Computed values

| Compound | Symmetry | observed | Functional | Result |
|---|---|---|---|---|
| LiTi$_2$Tc | Fm$\bar{3}$m, no. 225 | - | r²SCAN | mass density 5.59 g/cc; energy above the convex hull of competing phases 163 meV/atom; atomization energy per atom 4.44 eV atom⁻¹; DOS(E$_F$) 1.00 per eV per atom |
| Y$_3$SiTe$_6$ | P2/m, no. 10 | - | r²SCAN+rVV10 | mass density 5.19 g/cc; energy above the convex hull of competing phases 7 meV/atom; atomization energy per atom 4.57 eV atom⁻¹ |
| Zr2TiO3 | P-62m | - | r²SCAN | mass density 6.33 g/cc; energy above the convex hull of competing phases 48 meV/atom; atomization energy per atom 6.93 eV atom⁻¹; DOS(E$_F$) 0.04 per eV per atom |
| HS2O3Cl3 | P-1 | - | r²SCAN+D4 | mass density 2.25 g/cc; energy above the convex hull of competing phases 217 meV/atom |
| BaSrHg | I4mm, no. 107 | - | r²SCAN | mass density 5.60 g/cc; atomization energy per atom 1.85 eV atom⁻¹ |
| V$_2$O$_5$ | Fdd2, no. 43 | V2O5 (orthorhombic, Pmmn): cohesive energy 3802 kJ/mol (atomization energy at 0 K); V2O5 (rhombic, Pmmn): density 3.357 g/cm³ (291 K) | r²SCAN | mass density 2.22 g/cc; atomization energy per atom 5.78 eV atom⁻¹ |
| Li$_3$MgBi$_2$ | I$\bar{4}$2d, no. 122 | - | r²SCAN | mass density 5.30 g/cc; energy above the convex hull of competing phases 200 meV/atom; DOS(E$_F$) 0.45 per eV per atom |
| NaMgFeF6 | Pmma | - | r²SCAN+U | mass density 3.21 g/cc; energy above the convex hull of competing phases 27 meV/atom |
| C6P2O5 | C2 | - | r²SCAN+rVV10 | mass density 2.28 g/cc; energy above the convex hull of competing phases 78 meV/atom; atomization energy per atom 6.29 eV atom⁻¹ |
| KTaSe3 | P63mc | - | r²SCAN+rVV10 | mass density 5.50 g/cc; energy above the convex hull of competing phases 16 meV/atom; atomization energy per atom 4.55 eV atom⁻¹; DOS(E$_F$) 0.12 per eV per atom |
| NSe$_2$Br$_3$ | P2$_1$/m, no. 11 | - | r²SCAN+D4 | mass density 4.04 g/cc; energy above the convex hull of competing phases 261 meV/atom |
| SrCu$_2$O$_2$ | I4$_1$/amd, no. 141 | density 5.54 g/cm³ (single crystal, X-ray density, X-ray diffraction) | r²SCAN | mass density 5.61 g/cc; atomization energy per atom 4.58 eV atom⁻¹ |
| PbMgF6 | R-3 | - | r²SCAN+rVV10 | mass density 5.47 g/cc; energy above the convex hull of competing phases -23 meV/atom; atomization energy per atom 4.07 eV atom⁻¹ |
| AcGaN | C2/m, no. 12 | - | r²SCAN+rVV10 | mass density 8.28 g/cc; atomization energy per atom 4.78 eV atom⁻¹; DOS(E$_F$) 0.263 per eV per atom |
| ZnGaP$_2$N$_5$ | Cc, no. 9 | - | r²SCAN | mass density 4.34 g/cc; atomization energy per atom 4.44 eV atom⁻¹ |
| RbAlGeO$_4$ | Cc, no. 9 | - | GGA-PBE | mass density 3.56 g/cc; atomization energy per atom 5.16 eV atom⁻¹ |
| KV3O6(SeO3)2 | P63 | - | r²SCAN+rVV10 | mass density 3.71 g/cc; energy above the convex hull of competing phases -13 meV/atom; atomization energy per atom 5.05 eV atom⁻¹ |
| CsTl$_2$CrTe$_3$ | P1, no. 1 | - | r²SCAN | mass density 6.28 g/cc; energy above the convex hull of competing phases 33 meV/atom; atomization energy per atom 2.75 eV atom⁻¹ |
| SrLaCoO$_4$ | I4mm, no. 107 | - | r²SCAN | mass density 6.40 g/cc; atomization energy per atom 5.79 eV atom⁻¹ |
| PdPt$_4$Ga$_2$Al | Pbam, no. 55 | - | GGA-PBE | mass density 14.47 g/cc; energy above the convex hull of competing phases 16 meV/atom; atomization energy per atom 5.00 eV atom⁻¹; DOS(E$_F$) 0.37 per eV per atom |
| Cs$_2$S$_2$ | Immm, no. 71 | density 3.83 g/cm³ | r²SCAN | mass density 3.18 g/cc; energy above the convex hull of competing phases -53 meV/atom; atomization energy per atom 2.95 eV atom⁻¹ |
| Cu3MoCl6 | R-3 | - | r²SCAN+rVV10 | mass density 3.42 g/cc; energy above the convex hull of competing phases 106 meV/atom; atomization energy per atom 3.41 eV atom⁻¹ |
| KRuO3 | Pn-3 | - | r²SCAN | mass density 4.44 g/cc; energy above the convex hull of competing phases 0 meV/atom; atomization energy per atom 4.55 eV atom⁻¹ |
| NaLi3Mn4F20 | I41/a | - | r²SCAN+rVV10 | mass density 3.26 g/cc; energy above the convex hull of competing phases 32 meV/atom; atomization energy per atom 4.15 eV atom⁻¹ |